Calculated properties

Task: estimate the r²SCAN+rVV10 result for perovskite-type SrTiO3 with 1 Ca on the Ti sublattice and 1 vacancy on the O sublattice per 4 formula units (most stable configuration found, fully relaxed, monoclinic Cm, pseudocubic a ≤ b ≤ c) (remark: this method missed its lab check; the perovskite cell is partly reconstructed; the cell is polar, so this may be a frozen ferroelectric's response; omits the quantum motion that keeps real SrTiO3 non-polar).
Answer: soft phonon frequency for polarization along a 151 cm^-1, soft-mode frequency ω_s in the b direction 128 cm^-1, soft-mode frequency along the c axis 193 cm^-1, soft-mode fraction of the ionic dielectric constant along a 0.29, soft-mode share of the b-axis lattice permittivity 0.22 and soft-mode fraction of the ionic dielectric constant along c 0.12

Task: estimate the r²SCAN+rVV10 result for rutile-type TiO2 with 2 substitutional Y on the Ti sublattice and 1 vacancy on the O sublattice per 8-formula-unit cell (lowest-energy arrangement considered, (101) film with in-plane lattice parameters fixed to those of IrO2, SG P1, axes as in ideal rutile) (remark: this method missed its lab check; the rutile cell is partly reconstructed; the cell is polar, so this may be a frozen ferroelectric's response; r2SCAN+rVV10 missed a lab check of how strain shifts anatase's soft mode; undoped rutile TiO2 comes out much too soft).
Answer: soft phonon frequency for polarization along a 88 cm^-1, soft-mode frequency ω_s in the b direction 88 cm^-1, soft-mode frequency along the c axis 88 cm^-1, soft-mode fraction of the ionic dielectric constant along a 0.14, soft-mode share of the b-axis lattice permittivity 0.18 and soft-mode fraction of the ionic dielectric constant along c 0.42